Calculated properties

At the r2SCAN+D3(BJ) level, SnV2S6 (C2/m) (spins alternating (010) planes) shows a magnetic moment of 0.0 μB/atom.
At the LDA level, orthorhombic U2KS6 (Immm) (remark: doubtful: the k-mesh, or the interpolation on it, may be too coarse) shows a magnetic moment of 0.4 μB/atom.
According to PBEsol+SOC, trigonal Sn2FeBa3O9 (P-3m1) has a magnetic moment of 0.3 μB/atom.
At the HSE06 level, FeCaSi2O6 hedenbergite (FM state) shows a magnetic moment of 0.4 μB/atom.
At the HSE06 level, trigonal Ni5Al4Ru (P3m1) shows a magnetic moment of 0.3 μB/atom.
According to PBEsol, PdFe5B2 (Immm) (spins ferromagnetic) has a magnetic moment of 1.2 μB/atom.
At the HSE12s level, tetragonal Pt2CoCr (P4/mmm) (remark: doubtful: the cell isn't fully relaxed) shows a magnetic moment of 1.6 μB/atom.
According to r2SCAN+rVV10, monoclinic SnMnS4 (P2/m) (FM state) has a magnetic moment of 0.5 μB/atom.
According to r2SCAN, MnZnS2 (P3m1) (spins alternating (0001) planes) has a magnetic moment of 0.0 μB/atom.
According to OFR2, Ir5Ni4 (I4/mmm) has a magnetic moment of 0.4 μB/atom.
According to HSE06, cubic NiTa (Pm-3m) (in the TaCu lattice) has a magnetic moment of 0.5 μB/atom.
According to HSE06+D3(BJ), trigonal VZr3S3Se5 (P3m1) has a magnetic moment of 0.1 μB/atom.
At the HSE06 level, orthorhombic Co5Si6 (Immm) shows a magnetic moment of 0.3 μB/atom.
At the HSE06 level, PrBiSe3 (Cmcm) shows a magnetic moment of 0.4 μB/atom.
At the PBEsol level, tetragonal Pd9CoMn2 (P4/mmm) shows a magnetic moment of 1.0 μB/atom.
According to PBEsol, tetragonal Ga2Co3IrMn2 (P-4m2) has a magnetic moment of 1.0 μB/atom.
According to AM05, hexagonal SnCrO2 (P63/mmc) (90° spiral magnetic order) has a magnetic moment of 0.0 μB/atom.
At the BEEF-vdW level, hexagonal AuMn4C2As (P-6m2) shows a magnetic moment of 1.1 μB/atom.
At the PBEsol level, tetragonal Al2GaFe5 (I4/mmm) shows a magnetic moment of 0.6 μB/atom.
According to r2SCAN, TmZnAl (P63/mmc) has a magnetic moment of 0.5 μB/atom.
According to SCAN+rVV10, orthorhombic FeMnGe (Pmmn) (+2.4% (001) biaxial strain, out-of-plane dimension fixed) has a magnetic moment of 1.8 μB/atom.
According to r2SCAN, cubic IrCo2Nb (Fm-3m) has a magnetic moment of 1.1 μB/atom.
At the PBEsol+SOC level, Fe6In2N (Fm-3m) shows a magnetic moment of 1.1 μB/atom.
According to HSE06, triclinic Cu3As2O8 (P-1) (uniaxially strained by -2.25% along [100], zero transverse strain) (remark: not the ground state) has a magnetic moment of 0.2 μB/atom.